WSrO4 (space group I41/amd) was studied in DFT-r2SCAN, where its mean atomic volume equals 16.9 Å^3/atom. AuTeCl (space group P-3) was studied in DFT-HSE06, where its calculated bandgap energy equals 1.33 eV. GdNi (space group Cmcm) was studied in DFT-r2SCAN, where its elastic shear modulus equals 21 GPa and its Young's modulus of elasticity equals 58 GPa. Ti2Ag3F14 (space group P-1) was studied in r2SCAN+U, where its largest atom-resolved magnetic moment equals 0.44 Bohr magnetons, its net magnetization equals 0.04 T and its spin polarization ratio at the Fermi energy (absolute value) equals 100 %.